| Compound | Case | Method | Remark | E_⊥ in the film (normal to the film plane, negative if opposing P) [MV/cm] |
|---|---|---|---|---|
| short-circuited WN(0001)/Al0.86Sc0.14N(0001)/WN(0001) capacitor with a wurtzite film and W-terminated electrodes | thickness 8 cation layers, zigzag-chain ordering of the minority cation, WN in the NiAs structure strained to the film's in-plane lattice, single domain, abrupt interfaces | TASK on r²SCAN+rVV10 geometries | not checked against measurements | 4.6 |